Computed values

YInSe3 (space group R3c), (11-20) surface, 3.5 Å film | PBEsol | ionization energy 4.6 eV
V$_{4}$AuSiC$_{2}$ (space group P$\bar{6}$m2, No. 187), (11$\bar{2}$0) surface plane, 7.3 Å slab | r2SCAN+SOC (remark: doubtful: it includes the strain energy of another functional's geometry) | surface energy per unit area 2.7 J/m²
Y$_{8}$C$_{2}$Bi$_{3}$Sb (space group Amm2, No. 38) | r2SCAN+SOC (remark: doubtful: it includes the strain energy of another functional's geometry) | E$_{f}$ -0.9 eV atom⁻¹
NiPt, (001) film, about 8 Å thick | GAM (remark: doubtful) | workfunction 5.1 eV
Sr2Zn4Ga3Ge (space group C222), neutral Zn-on-Ga antisite (5-fold site), 30-atom cell | r2SCAN | near-Fermi-level density of states (DOS, window half-width ≈ 0.4 eV) 0.356 states/eV per atom
La$_{4}$SbSe$_{2}$S (space group Imma, No. 74), (110) surface plane, 12.2 Å slab | HISS | workfunction 2.5 eV
Ga3Se4 (space group P-43m), neutral Se vacancy, 28-atom cell, Se-rich | r2SCAN (remark: doubtful: it includes the strain energy of another functional's geometry) | energy of formation -1.0 eV
L12 Fe$_{3}$Ga (space group Pm$\bar{3}$m, No. 221), chromium dopant on a gallium site, 1 in every 8 substituted | PBEsol (remark: doubtful) | near-Fermi-level density of states (DOS, window half-width ≈ 0.4 eV) 0.799 states/eV per atom | electron spin polarization in an energy window around E$_{F}$ -16.69 % | total spin moment m$_{s}$ of the cell 49.84 Bohr magnetons | highest spin moment of any atom 2.273 Bohr magnetons
RhPt$_{2}$Zn (space group R$\bar{3}$m, No. 166), (11$\bar{2}$0) surface plane, 9.6 Å slab | r2SCAN | workfunction 4.7 eV
La$_{3}$FeC$_{3}$ (space group Cmcm, No. 63), (010) surface plane, 10.6 Å slab | PBEsol | near-Fermi-level density of states (DOS, window half-width ≈ 0.2 eV) 0.708 states/eV per atom | electron spin polarization in an energy window around E$_{F}$ -0.09 % | highest spin moment of any atom 0.862 Bohr magnetons
TeO3 (space group R-3c), W substituting for Te, 1 in 8 | r2SCAN (remark: doubtful: two programs disagree under PBEsol) | substitutional energy -5.0 eV
La2FePdO6 (space group R-3), (11-20) surface, 11.3 Å film | HISS (remark: not the ground state; doubtful) | conduction band minimum below the vacuum level 5.1 eV